First-principles data

We ran B3LYP-D4/C-PCM with 12 explicit outer waters on a molecule of C₃H₇NO₃ in an aqueous environment (singlet, protonated at alcohol O and amine N; ligand, in any protonation state: L-serinate) and found that its mean number of solute–H···OH₂ hydrogen bonds to the outer waters is 3.3 and its average number of HBs accepted from the outer solvating waters is 4.7.
When the gas-phase reaction ZrF4 → ZrF3 + F is calculated with a collision-limit estimate on ωB97M-V//PBE0-D3(BJ) (remark: not checked against measurements), the log10 of an upper bound on the high-pressure rate constant in s⁻¹ at 200 °C is -54.3, the log10 of an upper bound on the high-pressure rate constant in s⁻¹ at 300 °C is -41.8 and the log10 of an upper bound on the high-pressure rate constant in s⁻¹ at 400 °C is -33.0.
When Ce-doped tetragonal Hf₀.₅Zr₀.₅O₂ (P42/nmc) with 6.25% of the cation sites substituted (lattice-matched to the polar phase's (001) plane under 0% biaxial strain, own minimum-energy orientation, cation disorder from a single Hf₁₅Zr₁₅Ce₂O₆₄ SQS) is calculated with r²SCAN+rVV10 (remark: this method missed its lab check), the mean static dielectric constant at fixed strain is 66.3, the static εzz at fixed strain, z along the film normal and the fourfold axis normal to z is 90.6, the ε_min^S (static, smallest principal value) is 18.8, the ε2^S (static, ε1^S ≤ ε2^S ≤ ε3^S, principal values) is 82.8 and the highest principal component of the static clamped-strain permittivity is 97.5.
When a single Se atom adsorbed on a free-standing 2H-WSe₂ monolayer at +4% biaxial strain is calculated with dielectric-dependent range-separated hybrid r²SCAN, the thermodynamically stable charge state with the Fermi level at mid-gap is 0.00 e and the q of the only stable charge state is 0.00 e.
We ran r²SCAN+rVV10 on the reaction O-GaEt2* + H2O → O-GaEt(OH)* + C2H6 (co-reactant's ligand exchange; following O-H* + GaEt3 → O-GaEt2* + C2H6; the grafted Ga is bonded to one O and one OH of the surface) on hydroxylated wurtzite ZnO(0001), with 5.6 bridging OH per nm² (1.08 nm² cell) (remark: this method missed its lab check on barriers; a higher saddle may lie on the way; the barrier may be largely the molecule's release from another site; the polar slab has an unscreened field; the saddle covers only a later part of the step) and found that its activation energy from the adsorbed state is 1.51 eV, its transition-state energy relative to the separated reactants is 0.07 eV and its ΔE‡_rev (adsorbed products) is 1.47 eV.
When a Cl atom (in Cl3Si; bonded to Si; one of 2 alike) of reacted Si2Cl6 (split into Cl2Si (on Ir), Cl3Si (on Ir) and Cl (on Ir)) on bare (111)-oriented iridium surface (adsorbed at an areal density of 0.98/nm²) is calculated with r²SCAN on r²SCAN+rVV10 geometries (remark: other products may be lower), the ground-state q_Bader(Cl) is -0.74 e, the Bader charge of Cl with the core hole (hole charge included) is -0.04 e and the number of electrons gained by the adsorbate on core-hole formation from Bader analysis, which overestimates the charge transfer is 0.88.
When the etch step (*Si)GeHCl2 + HF(g) → *SiH + GeHCl2F(g) (HF breaking the last Ge-Si back bond) on H-terminated Si(111) (one H per surface Si atom) (supercell cross-section 1.15 nm²) is calculated with HSE06-D3(BJ)//r²SCAN+rVV10 with a CCSD(T) cluster correction (remark: not checked against measurements), the adsorption energy ΔE_ads of the unreacted species (more negative = more strongly bound) is -0.21 eV, the net energy change from isolated reactants to isolated products is 0.19 eV, the reaction energy from separated reactants to adsorbed products is -0.11 eV and the E_des of the gaseous product is 0.29 eV.
We ran ωB97M-V//ωB97X-D3(BJ) on the gas-phase dissociation IrCp(CO)(OH2)⁻ (in loosely held pieces) → IrCp(OH2)⁻ (as loosely held pieces) + CO (remark: not checked against measurements) and found that its energy of dissociation at 0 K is 3.27 eV.